Computed values

Compound & Space group & Theory & D(E) averaged from about 0.2 eV below to about 0.2 eV above E$_{F}$ [states/eV per atom] & Free-carrier plasma energy averaged over all directions [eV] & ρ$_{0λ}$ averaged over transport directions [10⁻¹⁶ Ω m²] \\
\hline
WMoN & P2/m, No. 10 & r2SCAN meta-GGA & 0.526 & 4.367 & 11.36 \\